Simulation summary

Q: What does r²SCAN give for an In atom (neighbours O at 2.10, 2.11, 2.11, 2.15 and 2.23 Å; nearest metal Zn at 3.03 Å; 5.03 Å from the defect) at an O vacancy (charge +1; the missing O was bonded to 3 In and 1 Ga; nearest metals In at 1.8 Å, Ga at 2.0 Å, In at 2.5 Å, In at 2.6 Å and Zn at 3.2 Å) in low-density non-crystalline InGaZnO4 (mass density 5.53 g/cm³) (remark: a learned potential made the glass; this form is never the stable one in HSE06)?
A: The Ns↑ − Ns↓ in the atom's PAW sphere is 0.005 electrons, the p-projected spin density integrated over the atomic PAW sphere is 0.003 electrons and the d-orbital spin population in the atom's PAW sphere is 0.001 electrons.